First-principles data

## InAlN₂ [P3m1]
rSCAN results
calculated smallest direct gap: 1.017 eV
measured: Al0.5In0.5N (alloy, wurtzite, P63mc): optical gap = 2.56 eV (film, sputtered on sapphire, degenerate n-type 10^20-10^21 cm-3, Burstein-Moss shifted)

## Ti4TaNb2Al9 [Pmmm], +3% biaxial strain in the (010) plane
PET-OMat-S (machine-learned potential) results
total energy per atom referenced to zero strain: 19.88 meV/atom
⟨σ∥⟩ (tension positive): 6.090 GPa

## Cd5S2SeTe2 [R3m], -1.5% uniaxial strain along [0001]
PET-MAD-S 1.6 (machine-learned potential) results
remark: without LO-TO splitting
highest phonon wavenumber at q = 0 (without LO–TO splitting): 281 cm^-1

## Hf₂Ta₃WC₆ [C2], uniaxially strained by +2% along [100], zero transverse strain
PBE results
calculated E_gap: 0.0 eV

## K4Li2AsP [Amm2], -3% biaxial strain in the (001) plane
PBE results
⟨σ∥⟩ (tension positive): -1.195 GPa

## Hf₄Co₇Ge₆ [Im-3m], at p = 5 GPa
PBEsol results
remark: doubtful: the average over energy may be far from the value at the Fermi level itself, and can even change the other way
mean density of states in a window of roughly ±0.4 eV centred on EF: 0.436 states/eV per atom

## Ba₂ZrTiO₆ [Fm-3m]
r2SCAN results
remark: without LO-TO splitting
highest phonon wavenumber at q = 0 (without LO–TO splitting): 780 cm^-1

## MnFeGa2F10 [C2/m], +3% biaxial strain in the (001) plane
LDA results
highest spin magnetic moment among all atomic sites: 4.663 μB

## WPtS₂Te₂ [Cm]
r2SCAN results
remark: doubtful: it includes the strain energy of another functional's geometry
ΔHf: -0.3 eV atom⁻¹

## CaF₂ (calcium fluoride) [Fm-3m]
PBE results
Hill shear modulus: 38.20 GPa
E_Hill: 98.49 GPa
C11: 154.5 GPa
C12: 39.46 GPa
C44: 28.88 GPa
measured: shear modulus = 42.4 GPa (fluorite, 298 K, isotropic average), Young's modulus = 96 GPa, C11 = 164.4 GPa (cubic, single crystal, 298 K), C12 = 44.8 GPa (fluorite, single crystal, 298 K), C44 = 33.8 GPa (single crystal, 295.5 K)

## MoS₂ (molybdenum disulfide), 2D sheet, in-plane uniaxial ε = -0.8%, ⊥ shortest lattice translation
HSE06@PBE results
calculated smallest direct gap: 2.431 eV

## Si (silicon) [Ia-3]
PBE results
remark: without LO-TO splitting
highest phonon wavenumber at q = 0 (without LO–TO splitting): 438 cm^-1
measured: Si (diamond, Fd-3m): highest zone-centre phonon = 15.56 THz (Raman spectroscopy)